Simulation summary

| compound | system | functional | remark | result |
|---|---|---|---|---|
| the aqueous oxidation of the Ge-Si bond of GeF3-SiH3 (a cluster model of SiGe) by peracetic acid | 3 further explicit waters, etchant at 1 mol/L, an alternative to the lowest path found, multistep oxidation | LC-ωPBE-D3(BJ)/SMD//B3LYP-D4 | this method missed its lab check; rough, as a constrained structure stands in for a saddle; ωB97M-V's barriers for Ge and SiGe are far above those from measured etch rates | overall free-energy barrier ΔG‡ (25 °C, largest climb from the reactants or any earlier minimum) 87.4 kJ/mol |
| the aqueous oxidation of the Si-Si bond of SiH2(SiH3)-SiH3 (a cluster model of silicon) by H2O2 with NH3 | 3 further explicit waters, etchant at 1 mol/L, its parts already together, an alternative to the lowest path found, one-step oxidation | ωB97M-V/C-PCM//B3LYP-D4 | this method missed its lab check | overall free-energy barrier ΔG‡ (25 °C, largest climb from the reactants or any earlier minimum) 92.1 kJ/mol |
| aqueous cleavage of the Si-N bond of SiF2-NH in the ring SiF2NH(SiH2NH)2 (a cluster model of silicon nitride) by water | associative pathway in pure water, 3 extra explicit H2O | LC-ωPBE-D3(BJ)/SMD//B3LYP-D4 | this method missed its lab check; ωB97M-V's Si-N barriers are far below those from measured etch rates | overall free-energy barrier ΔG‡ (25 °C, largest climb from the reactants or any earlier minimum) 54.5 kJ/mol; base-10 logarithm of the per-bond Eyring rate (s⁻¹) in neat water at 25 °C 3.2 |
| breaking of the Si-O bond of SiF₃-OH by acid hydrolysis with H₃O⁺ as the aqueous etchant | 3 additional explicit water molecules, 1 M etchant, associative mechanism | LC-ωPBE-D3(BJ)/SMD//B3LYP-D4 | this method missed its lab check; probably too high, as the hydronium must stay beside the bond | overall free-energy barrier ΔG‡ (25 °C, largest climb from the reactants or any earlier minimum) 67.3 kJ/mol; log10 of the per-bond transition state theory rate in s⁻¹ at 25 °C in 1 M etchant 1.0 |
| breaking of the Si–O bond by an aqueous HF₂⁻ ion in a Si(NH₂)₂(OH)-OSiH₃ cluster representing silicon oxynitride | 3 additional explicit water molecules, 1 M etchant, associative mechanism | ωB97M-V/SMD//B3LYP-D4 | this method missed its lab check; probably overstates the barrier, as another protonated group would leave first | overall free-energy barrier ΔG‡ (25 °C, largest climb from the reactants or any earlier minimum) 72.2 kJ/mol; log10 of the per-bond transition state theory rate in s⁻¹ at 25 °C in 1 M etchant 0.2 |
| Zr-N bond-breaking reaction in wet etching of an oxidized zirconium nitride surface (modeled as the cluster ZrF₃-NHZr(OH)₃) by aqueous OH⁻ | 1 M etchant, +3 explicit H2O, hydrolytic cleavage | LC-ωPBE-D3(BJ)/SMD//B3LYP-D4 | this method missed its lab check; the metal has fewer neighbors than in many solids, so may react far more easily than its film; the metal may hold too few waters; ωB97M-V's barriers on metals are below measured ones; forms with a further bridge, which can be much lower, were left out | overall free-energy barrier ΔG‡ (25 °C, largest climb from the reactants or any earlier minimum) 46.0 kJ/mol; log10 of the per-bond transition state theory rate in s⁻¹ at 25 °C in 1 M etchant 4.7 |
| cleavage of the Si–H bond in SiH₂(SiH₃)-H (Si cluster model) by aqueous HF₂⁻ | 3 additional explicit water molecules, 1 M etchant, associative mechanism | DLPNO-CCSD(T)/CBS//B3LYP-D4 plus ωB97M-V/SMD solvation | this method missed its lab check | overall free-energy barrier ΔG‡ (25 °C, largest climb from the reactants or any earlier minimum) 81.5 kJ/mol; log10 of the per-bond transition state theory rate in s⁻¹ at 25 °C in 1 M etchant -1.5 |
| Si(OH)₃-OB(OH)₂ + HF₂⁻ reaction in water (Si–O cleavage, borosilicate glass cluster model) | 3 additional explicit water molecules, 1 M etchant, associative mechanism | PBE0-D3(BJ)/SMD//B3LYP-D4 | this method missed its lab check | overall free-energy barrier ΔG‡ (25 °C, largest climb from the reactants or any earlier minimum) 39.6 kJ/mol; log10 of the per-bond transition state theory rate in s⁻¹ at 25 °C in 1 M etchant 5.9 |
| aqueous oxidation of the Si-H bond of Si(AsH2)(SiH3)(OH)-H (a cluster model of silicon with arsenic) by HO2⁻ | with 3 extra water molecules treated explicitly, 1 mol L⁻¹ etchant, oxidation via a multistep mechanism | PBE0-D3(BJ)/SMD//B3LYP-D4 | this method missed its lab check | overall free-energy barrier ΔG‡ (25 °C, largest climb from the reactants or any earlier minimum) 64.0 kJ/mol; log10 of the per-bond transition state theory rate in s⁻¹ at 25 °C in 1 M etchant 1.6 |
| the aqueous oxidation of the Ge-H bond of Ge(SiH3)F2-H (a cluster model of SiGe) by peracetic acid | 3 further explicit waters, etchant at 1 mol/L, multistep oxidation | PBE0-D3(BJ)/SMD//B3LYP-D4 | this method missed its lab check; ωB97M-V's barriers for Ge and SiGe are far above those from measured etch rates | overall free-energy barrier ΔG‡ (25 °C, largest climb from the reactants or any earlier minimum) 115.2 kJ/mol; log10 of the per-bond transition state theory rate in s⁻¹ at 25 °C in 1 M etchant -7.4 |
| the aqueous cleavage of the Si-N bond of Si(NH2)2(OH)-NHSiH3 (a cluster model of silicon nitride) by two HF | 3 further explicit waters, etchant at 1 mol/L, its parts already together, associative path | ωB97M-V/C-PCM//B3LYP-D4 | this method missed its lab check; probably overstates the barrier, as another protonated group would leave first; ωB97M-V's Si-N barriers are far below those from measured etch rates | overall free-energy barrier ΔG‡ (25 °C, largest climb from the reactants or any earlier minimum) 47.8 kJ/mol; log10 of the reaction rate per bond in 1/s from the Eyring equation at 25 °C with the preassociated etchant complex at 1 M 4.4 |
| the aqueous oxidation of the Si-Si bond of Si(OH)F-Si on an edge of a ten-atom cage cut from silicon and capped with H, as on a (100) face (a cluster model of silicon) by H2O2 | 3 further explicit waters, etchant at 1 mol/L, multistep oxidation | ωB97M-V/C-PCM//B3LYP-D4 | this method missed its lab check | overall free-energy barrier ΔG‡ (25 °C, largest climb from the reactants or any earlier minimum) 76.9 kJ/mol; log10 of the per-bond transition state theory rate in s⁻¹ at 25 °C in 1 M etchant -0.7 |
| H₃PO₄ attack on the germanium model cluster GeH₂(GeH₃)-GeH₃ with Ge–Ge bond rupture in aqueous solution | 3 additional explicit waters, etchant concentration 1 mol/L, direct mechanism with no adduct formation, alternative to the lowest-energy path located | ωB97M-V/SMD//B3LYP-D4 | this method missed its lab check; ωB97M-V's barriers for Ge and SiGe are far above those from measured etch rates | overall free-energy barrier ΔG‡ (25 °C, largest climb from the reactants or any earlier minimum) 169.6 kJ/mol |
| the aqueous cleavage of the Si-Si bond of Si(SiH3)F2-SiH3 (a cluster model of silicon) by two HF | 3 further explicit waters, etchant at 1 mol/L, its parts already together, associative path | DLPNO-CCSD(T)/CBS//B3LYP-D4 plus ωB97M-V/SMD solvation | this method missed its lab check | overall free-energy barrier ΔG‡ (25 °C, largest climb from the reactants or any earlier minimum) 104.1 kJ/mol; log10 of the reaction rate per bond in 1/s from the Eyring equation at 25 °C with the preassociated etchant complex at 1 M -5.4 |
| attack of HCl(aq) that breaks the Si–N bond of Si(OH)₃-NH₂ (a cluster representing silicon nitride) | associative route in 1 M pre-associated etchant with 3 extra explicit solvent waters | DLPNO-CCSD(T)/CBS//B3LYP-D4 plus ωB97M-V/SMD solvation | this method missed its lab check; ωB97M-V's Si-N barriers are far below those from measured etch rates | overall free-energy barrier ΔG‡ (25 °C, largest climb from the reactants or any earlier minimum) 44.8 kJ/mol; log10 of the reaction rate per bond in 1/s from the Eyring equation at 25 °C with the preassociated etchant complex at 1 M 4.9 |
| the aqueous cleavage of the Si-O bond of Si(OSiH3)2F-OSiH3 (a cluster model of SiO2) by water (helped by H2SO4) | 3 further explicit waters, etchant at 1 mol/L, its parts already together, associative path | ωB97M-V/SMD//B3LYP-D4 | this method missed its lab check | overall free-energy barrier ΔG‡ (25 °C, largest climb from the reactants or any earlier minimum) 75.2 kJ/mol; log10 of the reaction rate per bond in 1/s from the Eyring equation at 25 °C with the preassociated etchant complex at 1 M -0.4 |